According to PET-OMat-S+D3(BJ) (machine-learned potential), orthorhombic AlB$_7$N$_8$ in Cmm2 (-3% strain along the [001] axis, no transverse cell relaxation) has a strain energy of 20.92 meV per atom and an axial stress under uniaxial loading (tensile positive) of -24.58 GPa.